Simulation summary

Compound; Symmetry; Theory; Remark; Enthalpy of formation [eV atom⁻¹]
V2Ta2Si4Sb3P; No. 107; LAK; doubtful: it includes the strain energy of another functional's geometry; -0.18
Ti3Pt3Ge2Pb; No. 119; PET-OMAD-S (machine-learned potential); -; -0.76
Ga3AlIn2P6; No. 1; DFT-r2SCAN; -; -0.50
Rb2Cs2TeHI; No. 44; r2SCAN+D3(BJ); doubtful: it includes the strain energy of another functional's geometry; -1.16
CaLuS2; R-3m; DFT (LDA); -; -2.23
CuPt2Co; No. 47; DFT-r2SCAN; -; -0.18
Mg2CoSn; P63/mmc; SevenNet-0 (machine-learned potential); -; -0.09
In2AuPd; No. 123; DFT-r2SCAN; -; -0.33
Ba4ZnCd; Cmmm; DFT-r2SCAN; -; -0.20
Cu2Ru2LaC; No. 123; r2SCAN+SOC; -; -0.12
PdRhAs; No. 216; DFT-HSE06; doubtful: it includes the strain energy of another functional's geometry; -0.57
MoTaC2; No. 160; BEEF-vdW; doubtful: it includes the strain energy of another functional's geometry; -0.28